Cu2NiSnO4 in P2/m / r2SCAN / formation energy per atom: -1.2 eV atom⁻¹
CuCr2O4 in I41/amd / r2SCAN+U / formation energy per atom: -1.9 eV atom⁻¹ [expt.: formation enthalpy = -1293.3 kJ/mol (tetragonal, 298 K)]
NiSi8As8S7 in P1 / r2SCAN+rVV10 / formation energy per atom: -0.2 eV atom⁻¹
scandium monotelluride in Fm-3m, without spin polarization / r2SCAN / formation energy per atom: -1.3 eV atom⁻¹
CdMn16Cr7O32 in P1 / HSE06 / formation energy per atom: -2.1 eV atom⁻¹
LiHf3Se6 in P-3m1 / rev-vdW-DF2 / formation energy per atom: -1.3 eV atom⁻¹
Gd3BiO3 in C2/m / r2SCAN / formation energy per atom: -3.0 eV atom⁻¹
Sc11Nb3O24 in P1 / r2SCAN / formation energy per atom: -3.6 eV atom⁻¹
Mo8Zn56N in F-43m, without spin polarization / r2SCAN / formation energy per atom: 0.0 eV atom⁻¹
CsAgCO3 in Ibca / r2SCAN / formation energy per atom: -1.4 eV atom⁻¹
Gd3BiTa12O36 in Cm / r2SCAN / formation energy per atom: -3.2 eV atom⁻¹
AuSn3 in I-42m / r2SCAN+rVV10 / formation energy per atom: 0.0 eV atom⁻¹
PbPtTe3 in P21/m, no spin / r2SCAN+rVV10 / formation energy per atom: -0.3 eV atom⁻¹
Ruddlesden-Popper K3Zn2F7 / r2SCAN+rVV10 / formation energy per atom: -2.9 eV atom⁻¹
Pd15AuSb4 in P4/mmm / r2SCAN / formation energy per atom: -0.3 eV atom⁻¹
germanium ditelluride in P-3m1 / r2SCAN+rVV10 / formation energy per atom: 0.1 eV atom⁻¹